| Compound | Space group | System | Method | Remark | Result |
|---|---|---|---|---|---|
| non-crystalline HfO2 with 6.7 surface OH groups per square nanometer | - | H2O adsorbed on a full inhibitor layer of ethanethiol (bound by EtSH + OH* → C2H5S* + H2O; 3.3 per nm²), 1.19 nm² surface unit cell | r²SCAN+rVV10 | one patch of a glass that a learned potential made; the reference surface relaxed to a lower form | adsorption-induced dipole moment per cell, positive if its positive end points away from the surface 0.16 e Å; ΔE_ZPE of adsorption 0.10 eV |
| noncrystalline SiO2 surface with 4.1 OH per 100 Å² | - | etch step (*O)2SiF2 + HBr(g) → (*O)SiBrF2 + *OH (HBr breaking the Si-O back bond; once the site has reacted with 1 HF), Si site with initial bond lengths Si-F 1.57, 1.58 Å and Si-O 1.60, 1.61 Å, breaking the 1.61 Å bond, 1.45 nm² cell | HSE06-D3(BJ)//r²SCAN+rVV10 with a CCSD(T) cluster correction | r2SCAN+rVV10 missed its lab check on barriers; one patch of a glass that a learned potential made; one site of one small amorphous model; the surface is metastable, as it has a lower form | intrinsic activation barrier (referenced to the adsorbed reactants) 1.57 eV; saddle-point energy relative to the separated-reactant asymptote 1.12 eV; reverse barrier 0.97 eV |
| [Al(HCO3)(OH)(H2O)4]+ in aqueous media | - | octahedral, singlet, ligand bound by 1 O, protonated at O; ligand, in any protonation state: carbonate | ωB97M-V/SMD//B3LYP-D4 with no outer waters | - | HOMO energy -10.849 eV; LUMO energy (may be a diffuse state) 0.416 eV; solvation energy ΔE_solv in implicit solvent -344.7 kJ mol⁻¹; dipole moment (origin at the center of mass) 5.64 D |
| Al2Cu | No. 140 | substitutional-interstitial Ti-H pair (Ti on the Al site), θ phase structure, 96-site supercell, 1.87 Å apart, sharing 2 host neighbours, H beside 2 Al | PBEsol on rescaled r²SCAN geometries | not checked against measurements; the interaction reaches far, so further shells and periodic images may matter | E_bind (> 0 attractive, < 0 repulsive) 0.146 eV |
| freestanding Hf0.5Zr0.5O2 membrane with (111) faces and 5 cation layers, derived from the polar oIII polymorph (Pca2_1) | - | polar axis c, Hf and Zr in alternate planes, at -3% biaxial strain, with 1 × (OH⁻ added on the positive face and H⁺ added on the negative face) per 43 Å² cell | r²SCAN+rVV10 | not checked against measurements | polar displacement at the film center normalized to the bulk value (along the bulk polar direction) 101 %; magnitude of the in-plane relative cation–anion displacement in the middle of the slab 0.248 Å; polar displacement of cations relative to anions at the film center, toward the positive surface 0.193 Å |
| fluorinated β-Ga2O3(010), with 11.6 F per nm² | - | reaction Ga* + 3 F* + SiCl4(g) → Ga vacancy + GaF2Cl(g) + SiFCl3(g) at a top Ga atom (originally bonded to 3 F and 2 O), 1.37 nm² cell | HSE06-D3(BJ)//r²SCAN+rVV10 | r2SCAN+rVV10 missed its lab check on which materials etch; the surface is metastable, as it has a lower form | energy change of the overall reaction per etched atom 3.44 eV |
| amorphous Si3N4 with 4.3 NH2 and 4.3 NH per nm² | - | reaction SiH2I2 → SiH2I* + I*, 1.16 nm² cell, gas at 10 Pa | transition-state theory on optB88-vdW//r²SCAN+rVV10 | r2SCAN+rVV10 missed its lab check on sticking probabilities; its edge-sharing tetrahedra may be unusually reactive; one patch of a glass that a learned potential made; the adsorbed molecule has a nearly broken bond; the product can fall back, so it assumes a further step that takes 1 s; the slab has a lower form; with estimated vibrations | log10(r_net / s⁻¹) per site at 150 °C, competing reactions neglected -4.0; log10(r_net / s⁻¹) per site at 250 °C, competing reactions neglected -6.2; log10(r_net / s⁻¹) per site at 350 °C, competing reactions neglected -7.6; log10(r_net / s⁻¹) per site at 450 °C, competing reactions neglected -8.7 |
| bare Cu(111) | - | Cl atom (in Cl5Si2; bonded to Si; Cl-Si 2.07 Å) of reacted Si2Cl6 (split into Cl5Si2 (on Cu) and Cl (on Cu)), coverage 1.14 per nm² | r²SCAN ΔSCF on r²SCAN+rVV10 geometries | not checked against measurements; other products may be lower | Cl 2p3/2 core-level shift (CLS) from Cl bound to Si in gas-phase Si2Cl6 after conversion to the vacuum scale by adding the adsorbate-free surface's work function -1.94 eV; Cl 2p3/2 initial-state shift vs. Si-bound Cl in Si2Cl6(g), adsorbate-free surface work function added 0.24 eV; final-state component ΔE_final of the Cl 2p3/2 shift from Cl bonded to Si in Si2Cl6 gas, after addition of the work function of the surface without adsorbate -2.18 eV |
| gaseous Rh(py) | - | name: (pyridine)rhodium | ωB97M-V//ωB97X-D3(BJ) | not checked against measurements | EA (adiabatic, to the rearranged anion) 0.46 eV |
| amorphous InGaZnO4 of low density (5.24 g/cm³) | - | Ga atom (bonded to 4 O; 3.57 Å from the defect) at an O vacancy holding one H (charge +1; as H on metal; the missing O was bonded to 1 Ga and 2 Zn; nearest metals Ga at 1.6 Å, Zn at 2.0 Å, Zn at 2.1 Å, Zn at 3.4 Å and Ga at 3.6 Å) | LAK on r²SCAN geometries | such values missed their lab check; a learned potential made the glass; the sign means little, as η is near 1 | ⁷¹Ga C_Q 22.1 MHz |
| amorphous Ta2O5 with 4.7 OH per nm² | - | reaction O-H* + Si(nPr)(OMe)3 → O-Si(nPr)(OMe)2* + MeOH (Si(nPr)(OMe)3 = trimethoxy(propyl)silane), 1.27 nm² cell, gas at 10 Pa | transition-state theory on rev-vdW-DF2//r²SCAN+rVV10 | this method missed its lab check on sticking probabilities; one patch of a glass that a learned potential made; other bonds change too; the saddle may be that of another motion; the slab has a lower form | log10(r_net / s⁻¹) per site at 150 °C, competing reactions neglected -0.9; log10(r_net / s⁻¹) per site at 250 °C, competing reactions neglected -1.6; log10(r_net / s⁻¹) per site at 350 °C, competing reactions neglected -2.1; log10(r_net / s⁻¹) per site at 450 °C, competing reactions neglected -2.4 |
| the gas-phase silylation GeCl4 + SiH4 → GeCl3SiH3 + HCl | - | - | transition-state theory with Eckart tunneling on ωB97M-V//ωB97X-D3(BJ) | not checked against measurements | log10 of the high-pressure-limit rate constant (cm³ molecule⁻¹ s⁻¹) at 100 °C -46.7; log10 of the high-pressure-limit rate constant (cm³ molecule⁻¹ s⁻¹) at 200 °C -39.5; log10 of the high-pressure-limit rate constant (cm³ molecule⁻¹ s⁻¹) at 300 °C -34.7; log10 of the high-pressure-limit rate constant (cm³ molecule⁻¹ s⁻¹) at 400 °C -31.3 |